{"formula": "tin monosulfide (SnS)", "case": "2D form", "xc": "PET-OMat-S (machine-learned potential)", "lowest optical phonon frequency at Γ (imaginary shown as negative) [1/cm]": 52.20}
{"formula": "SrTiO3", "sg": "Amm2", "case": "at 1.5 GPa", "xc": "PBEsol", "lowest optical phonon frequency at Γ (imaginary shown as negative) [1/cm]": 12.86, "mean high-frequency relative permittivity": 6.319, "static refractive index n(0) averaged over directions": 2.514, "measured": "SrTiO3 (Pm-3m) at ambient pressure: refractive index 2.3853 (at 640 nm); SrTiO3 (perovskite, Pm-3m) at ambient pressure: electronic permittivity 5.2"}